DFT results

With r2SCAN, we obtain for a Ga atom (bonded to 4 O; 2.91 Å from the defect) at interstitial H (charge -1; as H on metal; nearest metals Zn at 1.7 Å, In at 1.8 Å, Zn at 2.8 Å, In at 2.8 Å and Ga at 2.9 Å) in InGaZnO₄ in the amorphous state (remark: such values missed their lab check; a learned potential made the glass; usually not the lowest form at this charge) a gallium-71 quadrupolar coupling C_Q of 12.5 MHz and an electric field gradient asymmetry parameter of 0.41.